Simulation summary

When Sn2Hf4SiGeO16 (Pmmm) is calculated with PBE, the enthalpy of formation is -2.64 eV/atom.